Calculated properties

Task: estimate the GGA-PBEsol result for ordered AlAs₀.₂Sb₀.₈ (Cm).
Answer: longitudinal speed of sound in a polycrystal 4.837 km/s, transverse speed of sound in a polycrystal 2.710 km/s and elastic Debye temperature 296.4 K

Task: estimate the SevenNet-l3i5 (machine-learned potential) result for Al₂Ge₂O₇ (C2/m) (remark: without LO-TO splitting).
Answer: top optical phonon 1054 cm⁻¹

Task: estimate the HSE06 hybrid DFT result for InGa2PSb2 (P3m1) (remark: doubtful: it includes the strain energy of another functional's geometry).
Answer: energy of formation -0.20 eV per atom

Task: estimate the HISS result for In₄AsN₃ (Pm3̄m).
Answer: density of states within about 0.4 eV of the Fermi level 0.119 states/eV per atom and highest zone-centre vibration of the computed cell 358.3 cm⁻¹

Q: What does GGA-PBEsol give for ordered Mg₀.₂Zn₀.₈S (I4̄)?
A: The hole mass (harmonic mean over directions) is 0.411 m_e, the shear modulus (Hill average) is 29.81 GPa, the Young's modulus (Hill average) is 78.84 GPa, the elastic constant C11 is 106.3 GPa and the elastic constant C12 is 53.35 GPa.

Task: estimate the GGA-PBEsol result for AgIn₂ (Fm3̄m) (with the lattice vectors of CuIn₂) (remark: without LO-TO splitting).
Answer: top optical phonon 179 cm⁻¹

Q: What does r2SCAN meta-GGA give for LuCuSn (P6₃/mmc)?
A: The energy of formation is -0.54 eV per atom.

Q: What does DFT-LDA give for W₂IrRu (P4/mmm)?
A: The lowest optical phonon at the zone centre (negative if imaginary) is 111.1 cm⁻¹.

Task: estimate the HISS+SOC result for Hg₃NBr₃ (Pm) (with the lattice vectors of Hg₃NI₃).
Answer: calculated band gap 1.84 eV

Q: What does r2SCAN meta-GGA give for BaCu₃O₄ (Cmmm) (uniaxial [001] strain of +3%) (remark: without LO-TO splitting)?
A: The top optical phonon is 600 cm⁻¹.

Q: What does HSE06 hybrid DFT give for In₂GaAl₂Sb₅ (R3m) (under 1 GPa pressure)?
A: The calculated band gap is 0.61 eV.

Task: estimate the DFT-LDA result for PtAl (P4/nmm).
Answer: resistivity times mean free path, ρλ (in the basal plane) 9.348 10⁻¹⁶ Ω m² and resistivity times mean free path, ρλ (along c) 10.90 10⁻¹⁶ Ω m²

Q: What does GGA-PBEsol give for Al₄AsSbBi₂ (P2/m) (under 1.5 GPa pressure)?
A: The volume is 22.5 Å³ per atom.

Task: estimate the MACE-MPA-0 (machine-learned potential) result for TaRhCu₂ (I4̄m2) (remark: without LO-TO splitting).
Answer: top optical phonon 189 cm⁻¹

Q: What does GGA-PBEsol give for Na₃AuI₂ (I4/mmm)?
A: The calculated smallest direct gap is 2.845 eV.

Q: What does OFR2 give for W2Mo2Al3Pt (Cmm2)?
A: The density of states within about 0.2 eV of the Fermi level is 0.614 states/eV per atom.